Simulation summary

Q: What does DD-PBE0 on HSE06 geometries give for C on Si's site next to Zn on Si's site in diamond cubic Si (Fd-3m) (charge 0, spin 1, about C3v symmetry, nucleus: Si with 3 Si at 2.35 Å and 1 Zn at 2.55 Å, with the most spin, mean of 3 alike) (remark: the isotropic part lacks core polarization)?
A: The ²⁹Si a_iso is -48.4 MHz and the anisotropic HF interaction constant b for ²⁹Si (defined by A∥ = a + 2b) is -14.0 MHz.